Calculated properties

ZnLa$_2$BaO$_5$ (space group I4/mcm, #140), temperature: 300 | PBEsol | κ$_L$ in the highest-conductivity direction (BTE, PBEsol, 300 K) 2.43 W/(m·K) | directionally averaged isotopically pure lattice thermal conductivity κ$_{lat}$ at 300 K from the Boltzmann transport equation with the PBEsol functional 2.26 W/(m·K) | 4ph share of the total scattering rate of heat-carrying phonons in a PBEsol phonon BTE calculation at 300 K 12.4 % | thermal-conductivity-weighted median phonon mean free path Λ$_{50}$ at 300 K (Boltzmann transport, PBEsol) 13.2 nm | κ$_{lat}$ (a axis, 300 K, PBEsol BTE) 2.17 W/(m·K) | PBEsol phonon thermal conductivity in the b direction at 300 K from Boltzmann transport theory 2.17 W/(m·K)
TaFeLaCaO$_6$ (space group Pc, #7) | r²SCAN+U | r2SCAN+U BTE phonon MFP at 50% thermal conductivity accumulation at 300 K 35.7 nm | 4-phonon to total scattering rate ratio τ$_{4ph}$⁻¹/τ$_{tot}$⁻¹ for heat-carrying modes (phonon BTE, r2SCAN+U, 300 K) 5.9 %